When 10H-SiC (P3m1, no. 156) is calculated with the study of doping limits (r²SCAN, against HSE06's band edges), the n-type doping limit below the CBM is -1.56 eV and the p-type doping limit above the VBM is -0.66 eV.
When a (112) slab of SmNi2Sn2 (P4/nmm, no. 129) (spin polarisation off) is calculated with r²SCAN, the E_surf is 1.20 J m⁻².
When Sr14Sn3As12 (R3, no. 146) is calculated with r²SCAN, the net magnetization is 0.00 Bohr magnetons per atom.
We ran G0W0@r²SCAN on dolomite-type MgCd(CO3)2 and found that its calculated QP gap at the G0W0 level is 7.03 eV.